Calculated properties

formula	space group	case	experiment	functional	remark	result
Zn2CrO4	C2/c	-	-	DFT-PBEsol	doubtful	CBM effective mass 1.30 m₀
Zn4SSe3	Pmm2	-	-	MACE-MPA-0 (machine-learned potential)	-	volume 22.8 Å^3/atom
Ti5NbNi6	Immm	-	-	BEEF-vdW	-	ΔHf -0.35 eV per atom
vanadium(IV) selenide	R3m	at 0.5 GPa	-	DFT-r2SCAN	-	maximum spin magnetic moment on a single atom 1.117 μB
Mo3NbSe8	P-6m2	-	-	DFT (LDA)	-	electronic density of states near the Fermi level (within about 0.4 eV) 0.233 states/eV per atom
Ba2SrZr2TiO9	P-3m1	on the lattice of Ba2SrZr2PbO9	-	DFT-HSE06	-	calculated Eg 3.90 eV
TiGa2	Cmmm	-1.2% uniaxial strain along [010]	-	AM05	-	electronic density of states near the Fermi level (within about 0.2 eV) 0.385 states/eV per atom
4H-carborundum	-	-	C33 = 553 GPa (4H, 300 K), C44 = 169 GPa (hexagonal (4H, 6H), single crystal, one value given for both 4H and 6H), Poisson's ratio = 0.21 (4-layer polytype, 298 K, 4H or 6H polytype), Knoop hardness = 24.26 GPa (4-layer polytype, ceramic, 300 g load, mixed 4H/6H, powder with 0.6 wt% O), longitudinal speed of sound = 13.5 km/s (4H); SiC (phase not stated): transverse speed of sound = 7.5 km/s (ceramic, 298 K, hot-pressed)	DFT-PBEsol	-	stiffness matrix element C33 545.8 GPa; stiffness matrix element C44 157.0 GPa; polycrystalline Poisson's ratio ν (Hill average) 0.172; Vickers hardness (empirical model) 28.09 GPa; polycrystalline longitudinal elastic wave velocity vl 12.09 km/s; speed of sound (shear waves, polycrystal) 7.605 km/s